| Compound | Symmetry | Functional | Mean distance between the cadmium site and the 3 closest atoms [Å] |
|---|---|---|---|
| PbCdS₂ (lead cadmium sulfide) | #12 | r2SCAN+rVV10 | 2.744 |